DFT results

Calculations on NaAgFeBr4 (P2/m) with HISS yield a highest Gamma-point phonon wavenumber of the calculated cell of 196.2 1/cm, a max. atomic spin moment ms of 3.743 μB and a mixing enthalpy with respect to Cmmm Ag₂FeBr₄ and Cmmm Na₂FeBr₄ of 2.497 meV per atom.
Calculations on InAlSb₂ (P2/m, no. 10) with DFT-r2SCAN yield an avg. NN distance at the Al site (6 neighbors) of 2.874 Å.
With r2SCAN+SOC, we obtain for MgY₂Ag (Fm3̄m, no. 225) a ΔEf of -0.2 eV atom⁻¹.
Calculations on tetradymite-type Bi₂Te₂Se (under uniaxial strain of +1.5% in the [11̄00] direction) with r2SCAN+D3(BJ) yield a minimum optical phonon frequency ω_min at the Γ point (imaginary modes negative) of 36.54 1/cm.